Simulation summary

Crystal, Case, Theory, Remark, Result
lead-doped P6₃mc ZnO with 1.39% substitution on the zinc sublattice (5.9×10²⁰ dopant atoms/cm³), "periodically repeated neutral dopants, lattice constants fixed at the undoped r2SCAN values, no SOC", r²SCAN, not checked against measurements; one dopant per cell can't show mixed charge states, number of mobile carriers per dopant in the bands of the host 0.00
bulk GaN (P63mc) in which mercury occupies 6.25% of the gallium positions (impurity density 2.7×10²¹ cm⁻³), "periodically repeated neutral dopants, lattice constants fixed at the undoped r2SCAN values, no SOC", TASK on r2SCAN geometries, not checked against measurements; one dopant per cell can't show mixed charge states, number of mobile carriers per dopant in the bands of the host 0.00
"Fe-substituted 2H-MoSe2 (P63/mmc, 4.17% of Mo replaced, N_Fe = 6.7×10²⁰ cm⁻³)", "bulk layered crystal, periodic neutral dopants, undoped r2SCAN+rVV10 lattice, site symmetry mm2, no SOC", r2SCAN on r2SCAN+rVV10 geometries, "not checked against measurements; another form is close in energy, and other methods may prefer it; one dopant per cell can't show mixed charge states", number of mobile carriers per dopant in the bands of the host 0.00
F-43m GaP with [C_Ga] = 1.5×10²¹ cm⁻³ (6.25% of Ga sites), "periodically repeated neutral dopants, lattice constants fixed at the undoped r2SCAN values, no SOC", r²SCAN, not checked against measurements; one dopant per cell can't show mixed charge states, number of mobile carriers per dopant in the bands of the host 0.00
3C-SiC (F-43m) containing 1.5×10²¹ cm⁻³ of substitutional Zn_C (3.12% of the C sublattice), "periodically repeated neutral dopants, lattice constants fixed at the undoped r2SCAN values, no SOC", TASK on r2SCAN geometries, not checked against measurements; one dopant per cell can't show mixed charge states, number of mobile carriers per dopant in the bands of the host 0.00
F-43m InAs host with gallium incorporated at 3.12% of the indium lattice positions (5.6×10²⁰ cm⁻³), "non-SOC calculation, ordered array of charge-neutral dopants, undoped r2SCAN+rVV10 cell parameters", HSE06 on r2SCAN geometries, not checked against measurements, number of mobile carriers per dopant in the bands of the host 0.00; calculated undoped host band gap 0.385 eV; calculated E_LUMO − E_HOMO of the doped cell over the sampled k-points 0.361 eV
β-Ga2O3 (C2/m) containing Bi_Ga defects at 6.3×10²⁰ cm⁻³ (1.67% of all Ga sites), "neutral dopant in a periodic supercell, site coordinated by 6 O, undoped r2SCAN lattice parameters, without SOC", TASK on r2SCAN geometries, not checked against measurements; one dopant per cell can't show mixed charge states, number of mobile carriers per dopant in the bands of the host 0.00
bismuth-doped In2O3 (Ia-3) with [Bi_In] = 1.9×10²¹ cm⁻³ (6.25% of that sublattice), "uncharged dopants in a regular array, each next to 6 oxygen atoms, r2SCAN lattice as before doping, point symmetry -3 at the dopant, SOC ignored", HSE06 on r2SCAN geometries, "not checked against measurements; another form is close in energy, and other methods may prefer it; one dopant per cell can't show mixed charge states", number of mobile carriers per dopant in the bands of the host 0.00
F-43m InSb host with yttrium incorporated at 3.12% of the indium lattice positions (4.5×10²⁰ cm⁻³), "non-SOC calculation, ordered array of charge-neutral dopants, undoped r2SCAN+rVV10 cell parameters", HSE06 on r2SCAN geometries, not checked against measurements, number of mobile carriers per dopant in the bands of the host 0.00; calculated undoped host band gap 0.317 eV; calculated E_LUMO − E_HOMO of the doped cell over the sampled k-points 0.461 eV
"F-doped 2H-MoSe2 (P63/mmc, 6.25% of Se sites substituted, 2.0×10²¹ cm⁻³)", "bulk, supercell with neutral dopants, fixed undoped r2SCAN+rVV10 lattice, Wyckoff site symmetry m, spin-orbit coupling omitted", r2SCAN on r2SCAN+rVV10 geometries, "not checked against measurements; another form is close in energy, and other methods may prefer it; one dopant per cell can't show mixed charge states", number of mobile carriers per dopant in the bands of the host 0.00
"W-substituted 2H-MoS2 (P63/mmc, 4.17% of Mo replaced, N_W = 7.7×10²⁰ cm⁻³)", "periodically doped bulk layered solid, neutral dopants, cell held at the pristine r2SCAN+rVV10 size and shape, no spin-orbit interaction", LAK on r2SCAN+rVV10 geometries, not checked against measurements, number of mobile carriers per dopant in the bands of the host 0.00
"Ce-doped Zn2SnO4 (P4122), 12.5% Ce_Sn, 1.5×10²¹ cm⁻³", "periodically repeated neutral dopants, lattice constants fixed at the undoped r2SCAN values, no SOC", TASK on r2SCAN geometries, not checked against measurements, number of mobile carriers per dopant in the bands of the host 0.00
rutile GeO2 (P42/mnm) with Nb on 2.08% of the Ge sites (7.5×10²⁰ cm⁻³), "periodic array of neutral dopants, at the undoped r2SCAN lattice, no spin-orbit coupling", LAK on r2SCAN geometries, not checked against measurements; one dopant per cell can't show mixed charge states, number of mobile carriers per dopant in the bands of the host 0.00
bulk GaN (P63mc) in which chlorine occupies 6.25% of the nitrogen positions (impurity density 2.7×10²¹ cm⁻³), "periodically repeated neutral dopants, lattice constants fixed at the undoped r2SCAN values, no SOC", HSE06 on r2SCAN geometries, not checked against measurements; the structure may be peculiar to so small a cell; one dopant per cell can't show mixed charge states, number of mobile carriers per dopant in the bands of the host 0.00
bulk ZnO (P63mc) in which manganese occupies 6.25% of the zinc positions (impurity density 2.6×10²¹ cm⁻³), "periodically repeated neutral dopants, lattice constants fixed at the undoped r2SCAN values, no SOC", r²SCAN, not checked against measurements; one dopant per cell can't show mixed charge states, number of mobile carriers per dopant in the bands of the host 0.00
cubic SrTiO3 (Pm-3m) doped with Ce on 6.25% of the Ti sites (1.0×10²¹ cm⁻³), "periodically repeated neutral dopants, lattice constants fixed at the undoped r2SCAN values, no SOC", TASK on r2SCAN geometries, not checked against measurements; forms that distort the whole host were lower, number of mobile carriers per dopant in the bands of the host 0.00